Simulation summary

- the gas-phase ion-pair formation e⁻ + SeMe(NiPr2) → SeMe⁻ + NiPr2⁺ (rearranged) + e⁻: CCSD(T)//ωB97X-D3(BJ) (remark: not checked against measurements) thermochemical reaction threshold ΔE(0 K) 4.97 eV
- gas-phase dissociation Sc(NEtMe)2(OH) → Sc(NEtMe)2 + OH: B2GP-PLYP-D3(BJ)//ωB97X-D3(BJ) (remark: not checked against measurements) BDE(0 K) 5.57 eV
- β-Si3N4(0001) surface terminated with 6.0 NH2 and 6.0 NH per nm², band of the Si-C stretch of CH2 bonded to C and Si (2 modes per cell) at the reacting site after the step N-H* + Si(nPr)Cl3 → N-Si(nPr)Cl2* + HCl, 1.5 nm² supercell: DFT-PBEsol (remark: such values missed their lab check in r2SCAN+rVV10; the product may have lower forms) harmonic vibrational frequency (intensity-weighted average) 731 cm⁻¹
- a-In-Ga-O (cation ratio In:Ga = 1:1), O atom (neighbours In at 2.22 Å (which has 5 O), In at 2.24 Å (5 O), Ga at 2.24 Å (5 O), In at 2.30 Å (5 O); 2.42 Å from the defect) at an O vacancy (charge +2; the missing O was bonded to 2 In and 1 Ga; nearest metals In at 1.9 Å, In at 2.3 Å, Ga at 2.6 Å, Ga at 3.1 Å and In at 3.2 Å): LAK with a full core hole on r2SCAN geometries (remark: such values missed their lab check; a learned potential made the glass) defect-induced shift of the same atom's O K-edge onset -0.10 eV, O K-edge absorption centroid shift relative to the same atom without the defect -0.19 eV
- nitrogen vacancy (V_N) in the vicinity of the Al2O3/Al0.25Ga0.75N(0001) interface, 3.5 Å into the Al0.25Ga0.75N from interface 2 (N-face (000-1) Al0.25Ga0.75N against Al2O3), site bonded to 4 Ga: DFT-HSE06 (remark: one site in one model; this method missed its lab check) Fermi contact coupling of 69Ga at the atom carrying the most spin, charge state 0 563.9 MHz
- monoclinic hafnium oxide, complex of a substitutional Y impurity at the Hf site and a substitutional Nb impurity at the Hf site, charge -1, spin 1/2, about C1 symmetry, nucleus: Y with 7 O at 2.17 to 2.36 Å, part of the defect, 3.3 Å from the atom with the most spin: r2SCAN on HSE06 geometries (remark: hardly checked against measurements for such a metal; the isotropic part lacks core polarization) isotropic HFCC of ⁸⁹Y -1.25 MHz, ⁸⁹Y dipolar hyperfine coupling constant T (A∥ = A_iso + 2T) -0.15 MHz
- HZO (HfZrO4) (No. 7), complex of a substitutional Ga impurity at the Hf site and a substitutional C impurity at the O site, polar orthorhombic phase, Hf and Zr in alternate (001) planes, charge +3, at a 3-fold site of O, C1 symmetry, local vibrational mode: the highest of 4: DFT-r2SCAN (remark: its lab check passed, but had no case like this; the structure may be metastable in r2SCAN) ¹²C→¹³C isotope shift of the harmonic frequency for the defect's C atom -33.6 cm⁻¹
- P42/nmc tetragonal Hf0.5Zr0.5O2, Er on 6.25% of cation sites, compensating O vacancies on 1.56% of O sites, epitaxially strained to the (111) plane of the polar phase at +2% biaxial strain, in its own lowest-energy orientation, single Hf15Zr15Er2O63 SQS: HSE06 on r2SCAN+rVV10 geometries (remark: not checked against measurements; the tetragonal cell is distorted, and is tetragonal only on average; 4f levels left out) highest occupied level relative to that of the polar Pca2_1 film, aligned at the anions 0.00 eV, conduction band minimum relative to that of the polar Pca21 film (aligned at the anions) 0.53 eV
- rutile titanium dioxide (No. 136), substitutional Re impurity at the Ti site, net magnetization 2 μB (q = +1), 3 μB (q = 0), metastable geometry for q = +1: r2SCAN + one-dimensional multiphonon theory with HSE06 coupling (remark: depends on the cell's size; the host also self-traps holes; from an extrapolated curve; such values missed their lab check badly, and real capture can be far faster) σ_p(T = 300 K) for direct multiphonon capture of a hole at a defect of charge 0 7e-20 cm²
- pyridine adsorbed on hydroxylated α-Al2O3(0001), with 5.1 terminal OH and 5.1 bridging OH per nm², molecular adsorbate, areal density 0.73 nm⁻²: rev-vdW-DF2//r2SCAN+rVV10 (remark: not checked against measurements; a bond of the surface opens) adsorbate binding energy E_b (more negative = stronger binding) -1.28 eV
- near-interface Si dangling bond backed by three O, SiO2 on Si0.75Ge0.25(001) strained to Si, 3.6 Å into the amorphous SiO2 from interface 2, total charge 0, reaction: Si-H + H2S → Si-SH + H2: r2SCAN+rVV10 + transition-state theory with a kT/h prefactor (remark: one path at one site in one model; not checked against measurements) base-10 logarithm of the zero-point-corrected forward rate in s⁻¹ at 125 °C -7.4, base-10 logarithm of the zero-point-corrected forward rate in s⁻¹ at 400 °C 1.2
- diamond-cubic germanium, complex of a F interstitial and Ga at a substitutional site, experimental lattice constant, charge state 0, C1 symmetry (close to Cs): DFT-HSE06 F-Ge bond distance at the defect in the 64-site cell with one k-point 1.847 Å